Simulation summary

Task: estimate the DFT (r2SCAN) result for Li5NpS6 in C2/m.
Answer: formation energy per atom -1.30 eV atom⁻¹